Computed values

Li₄MnGeO₆ [C2, no. 5] by r2SCAN+U => average Bader charge of Li 0.90 e, average Bader charge of Mn 1.98 e, average Bader charge of Ge 2.50 e, average Bader charge of O -1.35 e
LiCuNpS3 [Cmcm] by r²SCAN => m_e*[100] 3.1 m_0, m_e* along b 13 m_0
Rb2KGaBi2 [Ibam] by HSE06 => calculated minimum vertical gap between the valence and conduction bands 0.68 eV, calculated band gap in the presence of spin-orbit coupling 0.13 eV, calculated direct gap E_g,dir with spin-orbit coupling included 0.13 eV
Cm(CO₃)₂ [Cc, no. 9] by r²SCAN => net magnetic moment 6 μB per formula unit, J_s 0.66 T
CoPtP [P4/nmm, no. 129] by r²SCAN => EFG V_zz (Co) -2.11 ×10²¹ V/m², asymmetry parameter of the electric field gradient at Co 0.00, magnitude of the Co quadrupole coupling constant 21.4 MHz, Co NQR frequency ν_NQR (highest line) 4.59 MHz, EFG V_zz (P) -1.65 ×10²¹ V/m², asymmetry parameter of the electric field gradient at P 0.00
FeCo₂AlC [P4/mmm, no. 123] by r²SCAN => imaginary part of the interband dielectric function at 3 eV 8.9, imaginary part of the interband dielectric function at 5 eV 9.0
InGa₂Sn [P4/mmm, no. 123] by r²SCAN => In 5s partial density of states at the Fermi level per eV per In atom 0.15, In 5p partial density of states at the Fermi level per eV per In atom 0.23, Ga 4s partial density of states at the Fermi level per eV per Ga atom 0.12, Ga 4p partial density of states at the Fermi level per eV per Ga atom 0.29, Sn 5s partial density of states at the Fermi level per eV per Sn atom 0.096, Sn 5p partial density of states at the Fermi level per eV per Sn atom 0.40
C18H14N2O5 [Cmc21] by r2SCAN+rVV10 => N 2p electron count per atom (filled states) 3.4, mean energy of the filled nitrogen 2p states measured from the valence band edge -3.46 eV
Ti₂PdCu [I4/mmm, no. 139] by r²SCAN => atomic volume 14.8 Å³ per atom
CaSnF₆ [Fm-3m, no. 225] by r2SCAN shifted to the HSE06 gap => static refractive index n(0) 1.35, ε_inf 1.81, refractive index at 589 nm 1.35, Abbe number (ν_d) 92, direct-transition absorption onset at α = 1 × 10⁴ cm⁻¹ 8.69 eV, calculated optical absorption onset relative to E_g 0.60 eV
Hf2SbAs [R3m] by r²SCAN => atomic volume 21.7 Å³ per atom
CaAgSn₃ [Cm, no. 8], Mössbauer signal from 119Sn nuclei by r²SCAN => site-averaged isomer shift δ_IS (CaSnO₃ or SnO₂ reference) 2.30 mm/s